Simulation summary

amorphous In-Ga-Zn-O (In:Ga:Zn = 1:3:6), O atom (bonded to 1 Ga and 3 Zn; 3.16 Å from the defect) at an O vacancy (charge +2; the missing O was bonded to 2 Ga and 1 Zn; nearest metals Ga at 2.0 Å, Zn at 2.5 Å, Zn at 3.1 Å, Ga at 3.2 Å and Zn at 3.4 Å) by r2SCAN (remark: such values missed their lab check; a learned potential made the glass; includes a lasting rearrangement of the glass) => NQCC C_Q for ¹⁷O 3.57 MHz, asymmetry parameter of the nuclear quadrupole interaction 0.25